orthorhombic Ti3NbIr2 (Cmmm) was studied in r2SCAN meta-GGA, where its bandwidth of hyperbolic dispersion equals 0.00 eV, its metric chroma (C*) equals 7, its color coordinate L* equals 84, its redness (a*) equals 0.00, its color coordinate b* equals 7 and its minimum principal-axis plasma energy ħω_p,min equals 3.42 eV.
Within r2SCAN meta-GGA, Ti4TaC4 (I4/m) is found to have a bandwidth of hyperbolic dispersion of 0.00 eV, a metric chroma (C*) of 8, a color coordinate L* of 77, a redness (a*) of 2, a color coordinate b* of 8 and a minimum principal-axis plasma energy ħω_p,min of 3.28 eV.